DFT results

crystal	symmetry	case	theory	O–Se nearest-neighbour bond length for charge 0 [angstrom]	O–Pb nearest-neighbour bond length for charge -2 [angstrom]
rock-salt PbSe	Fm-3m, no. 225	oxygen interstitial defect (O_i)	HSE06	1.80	2.31